First-principles data

compound; space group; functional; result
rock-salt ZrC; -; r2SCAN meta-GGA; "ħΩ_p 3.2 eV; rms Fermi velocity √⟨v_F²⟩ 0.63 ×10⁶ m/s; logarithmic moment ωln of the Eliashberg function 41 meV; Allen–Dynes root-mean-square phonon frequency ω2 49 meV; λ⟨ω²⟩ 470 meV²; phonon energy ħω where cumulative λ(ω) reaches λ/2 53 meV"
Y2CuAuAl6; P4mm; PBEsol + SOC; "ħΩ_p 4.0 eV; rms Fermi velocity √⟨v_F²⟩ 0.66 ×10⁶ m/s; sum of the spin-up and spin-down DOS at the Fermi energy 0.26 per eV per atom; electron–phonon coupling constant λ 0.25; transport e-ph coupling strength (λtr) 0.25; phonon energy at which the cumulative transport electron-phonon coupling reaches half its total 14 meV"
Mo2RhPt; Pmm2; PBEsol + SOC; "ħΩ_p 5.7 eV; rms Fermi velocity √⟨v_F²⟩ 0.58 ×10⁶ m/s; logarithmic moment ωln of the Eliashberg function 22 meV; Allen–Dynes root-mean-square phonon frequency ω2 23 meV; λ⟨ω²⟩ 170 meV²; phonon energy ħω where cumulative λ(ω) reaches λ/2 23 meV"
EuTl3; P6_3/mmc; DFT (PBEsol); "plasma energy ħω_p per spin 2.9 eV; per-spin electronic density of states D(EF) 0.36 per eV per atom; electron-phonon coupling strength for carriers of either spin 0.51; λtr (each spin) 0.52"
Ba2Sb; I4/mmm; r2SCAN meta-GGA; "plasma energy ħω_p along a 2.4 eV; plasma energy along the c axis 0.53 eV"
Ti2Rh6B; Fm-3m; r2SCAN meta-GGA; "ħΩ_p 4.6 eV; rms Fermi velocity √⟨v_F²⟩ 0.45 ×10⁶ m/s; sum of the spin-up and spin-down DOS at the Fermi energy 0.54 per eV per atom; electron–phonon coupling constant λ 0.31; transport e-ph coupling strength (λtr) 0.33; phonon energy at which the cumulative transport electron-phonon coupling reaches half its total 19 meV"
B2 MgAg; Pm-3m; r2SCAN meta-GGA; "ħΩ_p 8.6 eV; rms Fermi velocity √⟨v_F²⟩ 1.38 ×10⁶ m/s; sum of the spin-up and spin-down DOS at the Fermi energy 0.27 per eV per atom; electron–phonon coupling constant λ 0.24; transport e-ph coupling strength (λtr) 0.25; phonon energy at which the cumulative transport electron-phonon coupling reaches half its total 9.5 meV"
NiAs-type CuSn; -; PBEsol + SOC; "ħΩ_p 8.1 eV; rms Fermi velocity √⟨v_F²⟩ 1.20 ×10⁶ m/s; sum of the spin-up and spin-down DOS at the Fermi energy 0.32 per eV per atom; electron–phonon coupling constant λ 0.32; transport e-ph coupling strength (λtr) 0.33; phonon energy at which the cumulative transport electron-phonon coupling reaches half its total 12 meV"
Pd2As; Cmc2_1; r2SCAN meta-GGA; "ħΩ_p 2.9 eV; rms Fermi velocity √⟨v_F²⟩ 0.43 ×10⁶ m/s; sum of the spin-up and spin-down DOS at the Fermi energy 0.28 per eV per atom; electron–phonon coupling constant λ 0.59; transport e-ph coupling strength (λtr) 0.64; phonon energy at which the cumulative transport electron-phonon coupling reaches half its total 5.7 meV"
BaCaMg17; R3m; r2SCAN meta-GGA; "plasma energy ħω_p along a 3.6 eV; plasma energy along the c axis 3.7 eV"
La3Te2S; P-3m1; r2SCAN meta-GGA; "ħΩ_p 3.7 eV; rms Fermi velocity √⟨v_F²⟩ 0.49 ×10⁶ m/s; sum of the spin-up and spin-down DOS at the Fermi energy 0.68 per eV per atom; electron–phonon coupling constant λ 0.45; transport e-ph coupling strength (λtr) 0.51; phonon energy at which the cumulative transport electron-phonon coupling reaches half its total 10 meV"
TbAl2Ge2; P-3m1; r2SCAN meta-GGA; "ħΩ_p 4.8 eV; rms Fermi velocity √⟨v_F²⟩ 0.80 ×10⁶ m/s; logarithmic moment ωln of the Eliashberg function 15 meV; Allen–Dynes root-mean-square phonon frequency ω2 21 meV; λ⟨ω²⟩ 140 meV²; phonon energy ħω where cumulative λ(ω) reaches λ/2 15 meV"
Co7Ir; Fm-3m; DFT (PBEsol); "majority-spin plasma energy 3.8 eV; majority-spin density of states at the Fermi level 0.38 per eV per atom; majority-spin electron–phonon coupling constant λ 0.25; majority-spin transport electron-phonon coupling constant 0.26; minority-spin plasma energy 4.6 eV; Fermi-level DOS of minority-spin electrons 1.03 per eV per atom"
ScMo; P4/nmm; r2SCAN meta-GGA; "plasma energy ħω_p along a 4.3 eV; plasma energy along the c axis 2.6 eV"
Ti2BN; Cmcm; r2SCAN meta-GGA; "ħΩ_p 3.8 eV; rms Fermi velocity √⟨v_F²⟩ 0.39 ×10⁶ m/s; sum of the spin-up and spin-down DOS at the Fermi energy 0.37 per eV per atom; electron–phonon coupling constant λ 0.37; transport e-ph coupling strength (λtr) 0.49; phonon energy at which the cumulative transport electron-phonon coupling reaches half its total 31 meV"
InSb2Te4; R-3m; r2SCAN meta-GGA; "plasma energy ħω_p along a 2.8 eV; plasma energy along the c axis 2.0 eV"